DFT results

La₃Th [No. 129] / r2SCAN / density ρ 7.54 g/cm³ / crystal binding energy relative to isolated atoms 4.43 eV atom⁻¹
TaWSi4 [Cmmm] / rev-vdW-DF2 / density ρ 9.35 g/cm³ / decomposition energy (negative if stable) 37 meV per atom / density of states at the Fermi level 0.24 per eV per atom
CaTeI [P4/nmm] / r2SCAN+rVV10 / density ρ 5.09 g/cm³ / crystal binding energy relative to isolated atoms 3.48 eV atom⁻¹ / density of states at the Fermi level 0.139 per eV per atom
KGaTe₂ [No. 122] / r2SCAN+rVV10 / density ρ 4.30 g/cm³ / decomposition energy (negative if stable) 51 meV per atom / crystal binding energy relative to isolated atoms 3.03 eV atom⁻¹